clean monoclinic HfO2(-111) surface, surface O atom (bonded to 2 Hf, and to Si of the adsorbate; 0.1 Å above the adsorbate-free surface's top heavy atom) beside the adsorbed product of the step SiH(NMe2)3 → SiH(NMe2)2* + NMe2*, adsorbed at a surface density of 0.76 × 10¹⁴ per cm² by r2SCAN on r2SCAN+rVV10 geometries (remark: the product may have lower forms) → ground-state Bader charge of O -1.50 e, Bader atomic charge q(O) in the core-hole final state, hole charge counted -0.88 e
amorphous Ga-Zn mixed oxide with a molar Ga-to-Zn ratio of 1:2, O vacancy holding two H (charge 0) by r²SCAN (remark: not checked against measurements; a learned potential made the glass; with the core hole its sign may differ; some sites include a lasting rearrangement of the glass) → site-averaged initial-state chemical shift of the O 1s binding energy (mean for neighbouring O atoms up to 4 Å from the defect, relative to their own defect-free values, 7 defect sites) 0.01 eV, initial-state ΔEB(O 1s) (mean for the defect's O neighbors within 4 Å, referenced to the same atoms in the defect-free cell, lowest of 7 sites) -0.17 eV, initial-state O 1s binding energy shift (averaged over O atoms within 4 Å of the defect, relative to the same atoms in the defect-free structure, maximum of 7 sites) 0.13 eV, 1σ scatter of initial-state O 1s core-level binding-energy shifts over 7 sites, each averaged over the O within 4 Å of the defect, with respect to the same atoms in the defect-free structure 0.11 eV
NiSi2 in Fm-3m, Li on Si's site, rich limits set by the pure elements or spontaneous vacancies, ignoring other compounds by PBEsol on r2SCAN geometries (remark: not checked against measurements; may not be converged with the cell's size) → solution energy of Li under Ni-rich conditions, relative to bulk Li -1.44 eV, solution energy of Li under Si-rich conditions, relative to bulk Li -0.76 eV
amorphous In-Ga mixed oxide with a molar In-to-Ga ratio of 2:1, In atom (bonded to 5 O; 3.45 Å from the defect) at interstitial H (charge -1; as H on metal; nearest metals In at 1.8 Å, In at 2.0 Å, In at 2.1 Å, Ga at 3.2 Å and In at 3.5 Å) by LAK on r2SCAN geometries (remark: such values missed their lab check, which had only other elements; a learned potential made the glass; usually not the lowest form at this charge) → ¹¹⁵In NMR quadrupolar coupling parameter C_Q -349 MHz
second transition state for cleavage of the Ge–O bond in the GeO2 cluster model Ge(OH)3-OGe(OH)3 by OH⁻ in water, 1 further explicit water, etchant at 1 mol/L, associative path; at this point: Ge-O breaks by B3LYP-D4/C-PCM → Ge(central)–O(leaving) bond length 2.601 Å, unsigned wavenumber of the imaginary mode 99 1/cm
α-cristobalite SiO2(101) with 4.9 single silanols per nm², band of the O-H stretch of weakly hydrogen-bonded OH bonded to Si (the higher in wavenumber of 2 such; 2 modes per cell) at the reacting site before the step O-H* + InMe3 → O-InMe2* + CH4, 1.6 nm² cell by r2SCAN+rVV10 → average length of the stretching bonds 0.964 Å, Cartesian IFC between the bonded atoms in the bond direction 48.9 eV/Å², H···O hydrogen bond distance 2.55 Å
RhAl in #221, He bound to the Rh vacancy, He adjacent to 8 Al and 6 Rh by r²SCAN (remark: rough, from a coarse k-mesh) → defect relaxation volume -1.1 Å3
one Cu adatom on monolayer WSe2 stretched biaxially by 3% by r2SCAN+rVV10 (remark: this method missed its lab check on metal adatoms) → adatom binding energy relative to the free atom (negative = bound) -1.427 eV